Calculated properties

With LDA, we obtain for InGaAl2N4 [P-6m2] a directional harmonic mean hole mass ⟨1/mh*⟩⁻¹ of 0.581 mₑ.

With PBE, we obtain for N2 Sc1 Y1 [P3m1] a directional harmonic mean hole mass ⟨1/mh*⟩⁻¹ of 0.468 mₑ, a Voigt–Reuss–Hill shear modulus of 49.13 GPa, a Young's modulus (Voigt–Reuss–Hill average) of 130.7 GPa, an elastic stiffness coefficient c11 of 179.2 GPa and an elastic stiffness coefficient c12 of 133.6 GPa.